HISS predicts that an O3≡Si• dangling bond near the SiO2/Si0.75Ge0.25(001) interface, with the Si0.75Ge0.25 pseudomorphically strained to Si (3.6 Å into the amorphous SiO2 from interface 2, total charge +1, reaction: Si-H + H on an anion → bare Si + H2) (remark: one path at one site in one model; the same calculation in HSE06 missed its lab check) has an energy of the initial state relative to the neutral dangling bond alone, H2 in the gas and a hole at the valence edge of Si0.75Ge0.25 of -0.69 eV, an energy of the transition state relative to the neutral dangling bond alone, H2 in the gas and a hole at the valence edge of Si0.75Ge0.25 of 0.15 eV and an energy of the final state relative to the neutral dangling bond alone, H2 in the gas and a hole at the valence edge of Si0.75Ge0.25 of -0.28 eV.